Task: estimate the r²SCAN result for ordered Ga0.25Al0.75P (P3m1, trigonal).
Answer: lowest ω_opt(Γ) (< 0 if imaginary) 76.29 cm^-1, average electronic part of the relative permittivity 7.839, long-wavelength refractive index n∞ averaged over polarisation directions 2.800 and birefringence Δn (ne − no) 0.045